First-principles data

Crystal, Symmetry, System, Functional, Remark, Result
K2AuSbCl6, #225, -, r2SCAN meta-GGA, -, hole effective mass mh* harmonically averaged over directions 0.287 m₀
ordered W0.5Mo0.5S2, #187, [1-100]–[0001] shear strain: +1.8%, GFN1-xTB (tight binding), doubtful: it relaxed to a cell whose proportions differ from the given one's by over 8%, hole effective mass mh* harmonically averaged over directions 0.725 m₀; E_strained − E_unstrained 0.165 meV/atom; shear stress component 0.163 GPa
Cs3Cl2Br, Immm, -, DFT (PBEsol), doubtful, hole effective mass mh* harmonically averaged over directions 1.567 m₀
MgGaAlO4, Imma, +1.5% biaxial strain in the (001) plane, AM05, -, hole effective mass mh* harmonically averaged over directions 1.587 m₀
Ag2Nb8O21, #12, -, LAK, -, hole effective mass mh* harmonically averaged over directions 2.654 m₀
ordered Sn0.5Si0.5O2, #9, +1.2% [010] uniaxial strain, LAK, doubtful, hole effective mass mh* harmonically averaged over directions 3.724 m₀
ordered In0.5Ga1.5O3, #146, cell parameters taken from Al3InO6, DFT (PBE), doubtful, hole effective mass mh* harmonically averaged over directions 1.486 m₀
Na3VAs2Cl2, #42, pressurized to 2 GPa, DFT (PBE), -, hole effective mass mh* harmonically averaged over directions 0.384 m₀
SeS2, C2, -, revPBE+D3(BJ), doubtful, hole effective mass mh* harmonically averaged over directions 0.584 m₀
Pb2ZrTiO6, #107, -, DFT-LDA, -, hole effective mass mh* harmonically averaged over directions 0.504 m₀
ScInGa2O6, R3, -0.75% biaxial strain in the (0001) plane, r2SCAN meta-GGA, doubtful, hole effective mass mh* harmonically averaged over directions 1.911 m₀
Li2TaNbO6, #146, -, DFT (PBE), -, hole effective mass mh* harmonically averaged over directions 1.911 m₀